When tetragonal Nb2AuSn (I4/mmm, tetragonal) is calculated with DFT-r2SCAN, the EFG tensor eigenvalue Vzz for Au is -22.9 ×10²¹ V/m² and the η of the EFG at Au is 0.00.